Simulation summary

rhodium germanide Rh5Ge3 [Pbam], (100) surface plane, 13.5 Å film
functional: optPBE-vdW
calculated band gap: 0.00 eV
experiment: bulk Rh5Ge3 (Pbam): band gap = 0 eV (a metal, no gap)

Ta2NbRh2Co7 [P4mm], neutral Ta-on-Nb antisite, 48-atom cell
functional: DFT-r2SCAN
density of states within about 0.4 eV of the Fermi level: 0.785 states/eV per atom

Pb3S2Se [C2/c], (010) surface plane, 19.0 Å film
functional: DFT-r2SCAN
ionization energy: 4.49 eV

φ-AgIn2 [I4/mcm], sodium substituting for silver (Na_Ag), 25% Na
functional: TM
density of states within about 0.4 eV of the Fermi level: 0.383 states/eV per atom